DFT results

collision-limit rate theory on CCSD(T)//ωB97X-D3(BJ) run on ZnCl2 + CH3OH → Zn(CH3O)Cl + HCl (gas-phase protonolysis) (remark: the same calculation in ωB97M-V missed its lab check on rates; no saddle was found, and the real rate may be far lower) finished: decadic logarithm of an upper limit on the reaction rate constant in cm³ per molecule per second at 100 °C in the high-pressure limit = -21.9, decadic logarithm of an upper limit on the reaction rate constant in cm³ per molecule per second at 200 °C in the high-pressure limit = -19.1, decadic logarithm of an upper limit on the reaction rate constant in cm³ per molecule per second at 300 °C in the high-pressure limit = -17.4, decadic logarithm of an upper limit on the reaction rate constant in cm³ per molecule per second at 400 °C in the high-pressure limit = -16.1
RPBE//rev-vdW-DF2 run on CH2CHCH(CH2)O* + O* → CH2CH(O)CHCH* + OH* on Ir(111) finished: Ea relative to separately adsorbed reactants = 1.44 eV
LC-ωPBE-D3(BJ)/SMD//B3LYP-D4 run on cleavage of the Si–H bond in the Si(OSiH3)3–H cluster model of native silicon oxide by HF2⁻ in aqueous solution, 3 further explicit waters, etchant at 1 mol/L, associative path (remark: this method missed its lab check) finished: Gibbs free energy of association of the separated reactants into the reactant complex at 25 °C = 38.8 kJ/mol, Gibbs energy of the first transition state relative to the separated reactants (Si-F forms and Si-O forms, 25 °C) = 92.1 kJ/mol, free energy of intermediate 1 (adduct) at 25 °C with respect to the separated reactants = 76.7 kJ/mol, Gibbs energy ΔG of the 2nd intermediate (addition complex) relative to the infinitely separated reactants at 25 °C = 43.1 kJ/mol, Gibbs energy of the third transition state relative to the separated reactants (Si-H breaks and H transfer, 25 °C) = 88.5 kJ/mol, ΔGPC relative to isolated reactants (T = 25 °C) = -69.5 kJ/mol
optB88-vdW//rev-vdW-DF2 run on reaction SiF2(a) → SiF(a) + F(a) on IrSi(011), Si termination, b < a < c axis convention (remark: not checked against measurements) finished: ΔEr (each adsorbed species calculated separately) = 0.16 eV
ωB97M-V//r2SCAN+rVV10 run on amorphous Ta2O5 with 4.7 OH per nm², reaction O-H* + Ru(acac)2(CO)2 → O-Ru(acac)(CO)2* + Hacac (Ru(acac)2(CO)2 = bis(acetylacetonato)dicarbonylruthenium), 1.27 nm² cell (remark: not checked against measurements; one patch of a glass that a learned potential made; the slab has a lower form) finished: reaction energy to the adsorbed products, relative to the separated reactants = -0.77 eV, energy of the separated products relative to the separated reactants = -0.57 eV, gaseous product desorption energy = 0.19 eV
ωB97M-V//ωB97X-D3(BJ) run on gaseous W(C2H5)Cl4 finished: multiplicity of the electronic ground state = 2
r2SCAN-D4//PBE0-D3(BJ) run on the gas-phase reaction MoCl4(NMe2) → MoCl3(NMe2) + Cl finished: enthalpy of bond dissociation at 298 K = 252.3 kJ/mol
HSE06 run on Al0.25Ga0.75N/GaN(0001) with the Al0.25Ga0.75N coherently strained to the substrate, Ga atom (bonded to 4 N at 1.92 to 1.95 Å; 3.8 Å from the defect's centre; 4.2 Å into the GaN from the interface at the N face (000-1) of GaN) at interstitial H (charge -1; 5.5 Å into the GaN from the interface at the Ga face (0001) of GaN) in a stack (remark: one small model of the interface; the alloy is an ordered stand-in) finished: Ga IAO charge (ground state) = 0.85 e
LC-ωPBE-D3(BJ)/SMD//B3LYP-D4 run on reaction of NH3 with Al(OH)2(H2O)–NHAl(OH)2(H2O) (model compound for AlN) that cleaves the Al–N linkage in aqueous solution, 3 further explicit waters, etchant at 1 mol/L, a path on which the metal first binds the new group (remark: this method missed its lab check; the metal has fewer neighbors than in many solids, so may react far more easily than its film; the metal may hold too few waters; ωB97M-V's barriers on metals are below measured ones; forms with a further bridge, which can be much lower, were left out) finished: activation free energy at 25 °C (largest rise from the reactants or any earlier minimum) = 70.2 kJ/mol, common logarithm of the transition-state theory (TST) rate per bond per second in 1 molar etchant at 25 °C = 0.5
LDA run on antipolar orthorhombic (Pbca) HfO2 with Gd on 3.12% of the cation sites, Sc on 3.12% of the cation sites and compensating vacancies on 1.56% of the O sites, stress-free, one quasi-random Hf30GdScO63 cell (remark: not checked against measurements; 4f levels left out) finished: computed energy gap (counting any defect levels) = 3.86 eV
HSE06 run on Ge dangling bond (backed by three Ge) with added OH near the interface of Al2O3 on Ge(001), 0.5 Å into the Ge from interface 2, the lower (001) face of Ge against Al2O3 (remark: one site in one model; the site was built around H, so may be tight; a lower structure may be missing; not checked against measurements) finished: energy released on binding a free OH radical (positive if bound), charge 0 throughout = 3.55 eV, binding energy (positive if bound) relative to a free OH radical (Fermi level at the VBM of Ge) = 3.55 eV, binding energy (positive if bound) relative to a free OH radical (Fermi level at mid-gap of Ge) = 3.29 eV, binding energy (positive if bound) relative to a free OH radical (Fermi level at the CBM of Ge) = 2.96 eV
RPBE//rev-vdW-DF2 run on reaction Cu(hfac)(vtms)* + H* → Cu(vtms)* + Hhfac* on Al-terminated θ-CuAl2(001), Hhfac: hexafluoroacetylacetone (enol), hfac: hexafluoroacetylacetonate, vtms: vinyltrimethylsilane, SiC5H12 (remark: only an estimate, as no saddle converged) finished: Ea relative to separately adsorbed reactants = 0.98 eV
rev-vdW-DF2//r2SCAN+rVV10 run on rearranged hexagonal La2O3(0001) surface, hydroxylated with OH groups, with 2.5 Cl/nm² substituted one-for-one for OH, reaction OH(surface) + HCl(g) → Cl(surface) + H2O(g), 1.20 nm² cell (remark: not checked against measurements) finished: coverage-averaged reaction energy, 0 → this coverage = -1.01 eV, mean energy change of the reaction on going from 0.8 nm⁻² to this coverage = -0.86 eV
B2GP-PLYP-D3(BJ)//ωB97X-D3(BJ) run on process InCl2(PH3)(g) + e⁻ → InCl(PH3)(g) + Cl⁺(g) + 2e⁻ (remark: not checked against measurements) finished: thermodynamic threshold energy at 0 K = 14.90 eV
transition-state theory on r2SCAN-D4//PBE0-D3(BJ) run on gas-phase reaction In(OtBu) → In(OH) + Me2C=CH2 (remark: not checked against measurements) finished: log10 k∞ (s⁻¹) at 200 °C = -13.0, log10 k∞ (s⁻¹) at 300 °C = -8.3, log10 k∞ (s⁻¹) at 400 °C = -5.0
r2SCAN+rVV10 run on a free-standing (011) film of 8 cation layers cut from polar orthorhombic (Pca21) ZrO2, polar axis c, with 2 H2O taken up on each face per 38 Å² cell (remark: not checked against measurements; it may have no barrier to the lower form; sensitive to the arrangement of H; only metastable; the k-mesh can miss a band edge) finished: ionization potential (IP) on the positive-polarization side = 4.34 eV, ionisation energy I of the surface with negative bound charge = 6.39 eV, electron affinity (positive polarization face) = 1.05 eV, χ (P⁻ surface) = 3.11 eV, computed energy gap (counting any surface states) = 3.28 eV